DFT results

[PBEsol+D3(BJ)+SOC] KRbTe (No. 129): reciprocal of the direction-averaged inverse hole effective mass = 1.238 m_0
[DFT-PBEsol] RbAuI2 (P63/mmc) (remark: doubtful): reciprocal of the direction-averaged inverse hole effective mass = 1.232 m_0